DFT results

formula	case	method	remark	total in-plane IR intensity per cell (both components added) [km/mol]
otherwise H-terminated Si(001)-2×1	band of the antisymmetric Si-H stretch of SiH3 bonded to Ge (4 modes per cell) at the reacting site after the step Si2H6(g) → SiH3* + SiH3* (at neighbouring atoms of two dimers in one row (bare Ge and bare Ge)), 2.4 nm² surface cell	GGA-PBEsol	not checked against measurements; the product may have lower forms; rough, from few k-points	360
amorphous SiO₂ slab bearing 4.1 OH per square nanometer of surface	band of the skeletal bend at Si bonded to C and three O (the higher in wavenumber of 2 such; one mode per cell) at the reacting site after the step O-H* + SiPh(OMe)3 → O-SiPh(OMe)2* + MeOH, 1.5 nm² surface cell	GGA-PBEsol	not checked against measurements; one small patch, and a learned potential made the glass; the product may have lower forms; less sure, as it couples to atoms that were held; rough, from few k-points	320